Simulation summary

Calculations on Hf6 N8 Nb1 Zr1 (space group C2, no. 5) with OFR2 (remark: doubtful: it includes the strain energy of another functional's geometry) yield an energy of mixing from Hf3NbN4 and Hf3ZrN4 in the C2/c structure of -1.022 meV/atom.